{"formula": "α-GaN", "case": "Ca substitutional on Ga complexed with a Fe substitutional on Ga, q = -1, S = 5/2, approximate Cs symmetry", "xc": "DD-PBE0 on HSE06 geometries", "total spin-up minus spin-down population of the Ca atoms [electrons]": 0.01, "total spin-up minus spin-down population of the Fe atoms [electrons]": 4.03, "total spin-up minus spin-down population of the Ga atoms [electrons]": 0.12, "total spin-up minus spin-down population of the N atoms [electrons]": 0.84}